## intermetallic MgMnCuPt in #216
LDA results
remark: not the ground state
electronic DOS in a window of about ±0.2 eV centered on the Fermi energy: 0.538 states/eV per atom
Fermi velocity averaged over the Fermi surface: 5.543 10⁵ m/s
spin polarization near the Fermi level: -30.13 %
largest local magnetic moment (spin contribution): 3.327 Bohr magnetons